{"compound": "HfO2", "space_group": "Pca21", "system": "Al on Hf's site next to Y on Hf's site", "method": "hybrid DFT (HSE06)", "remark": "the host may rearrange around Al_Hf–Y_Hf(+2); the host may rearrange around Al_Hf(+1); the host may rearrange around Y_Hf(+1)", "pair binding energy for (Al_Hf-Y_Hf)^2+ from Al_Hf^+ + Y_Hf^+ (positive means attraction) [eV]": 1.40}